Simulation summary

With r2SCAN+rVV10, we obtain for Tl3Au4Te3 [P-1] a degree of current spin polarization (negative when minority-spin dominated) of 0.0 %.

Calculations on fluorite-type AuIn$_{2}$ with r²SCAN yield a degree of current spin polarization (negative when minority-spin dominated) of 0.0 %.

Calculations on Ta$_{5}$Te$_{2}$W [P4mm, #99] with r2SCAN+rVV10 yield a degree of current spin polarization (negative when minority-spin dominated) of 0.0 %.

With r²SCAN, we obtain for Hg2AuGaO4 [P2/m] a degree of current spin polarization (negative when minority-spin dominated) of 0.0 %.

Calculations on L12 Ni3Pt [Pm-3m] with r²SCAN yield a degree of current spin polarization (negative when minority-spin dominated) of 27 %.

Calculations on MgPtSi [Pnma, #62] with r²SCAN yield a degree of current spin polarization (negative when minority-spin dominated) of 0.0 %.

Calculations on Gd2NiSb4 [P-4m2] with r2SCAN+rVV10 yield a degree of current spin polarization (negative when minority-spin dominated) of 0.0 %.

Calculations on Zr2TcH6 [I4/mmm] with r²SCAN yield a degree of current spin polarization (negative when minority-spin dominated) of 0.0 %.

Calculations on BCs$_{2}$Pt$_{2}$ [I4/mmm, #139] with r²SCAN yield a degree of current spin polarization (negative when minority-spin dominated) of 0.0 %.

Calculations on NiRuTaTe$_{2}$ [P2$_{1}$, #4] with r2SCAN+rVV10 yield a degree of current spin polarization (negative when minority-spin dominated) of 0.0 %.

With r²SCAN, we obtain for 2H-BaCoO$_{3}$ [P6$_{3}$/mmc, #194] a degree of current spin polarization (negative when minority-spin dominated) of -100 %.

Calculations on BeIn$_{3}$Zr$_{5}$ [P6$_{3}$/mcm, #193] with r²SCAN yield a degree of current spin polarization (negative when minority-spin dominated) of 0.0 %.

Calculations on AsGaMn$_{3}$ [P4/nmm, #129] with r²SCAN yield a degree of current spin polarization (negative when minority-spin dominated) of 0.0 %.

With r²SCAN, we obtain for AsNPtTh [P4/nmm, #129] a degree of current spin polarization (negative when minority-spin dominated) of 0.0 %.

With r²SCAN, we obtain for GaIrZn [Fdd2, #43] a degree of current spin polarization (negative when minority-spin dominated) of 0.0 %.

Calculations on SnNb3S6 [P6322] with r²SCAN yield a degree of current spin polarization (negative when minority-spin dominated) of 0.0 %.